## Sn-substituted Pbca Hf₀.₅Zr₀.₅O₂ (antipolar orthorhombic), Sn/(all cations) = 18.8%, cell and ions relaxed to zero stress, single Hf₁₃Zr₁₃Sn₆O₆₄ SQS cell
r2SCAN+rVV10 results
remark: not checked against measurements
minimum pseudocubic lattice parameter: 5.008 Å
median of the three pseudocubic lattice parameters: 5.063 Å
largest of the three pseudocubic cell lengths: 5.228 Å

## gas-phase dissociative electron attachment e⁻ + 1-C6H12 → CH3CH2CH2CHCHCH2 + H⁻, parent molecule: 1-hexene
PBE0-D3(BJ)//ωB97X-D3(BJ) results
remark: not checked against measurements
0 K thermochemical threshold energy: 2.78 eV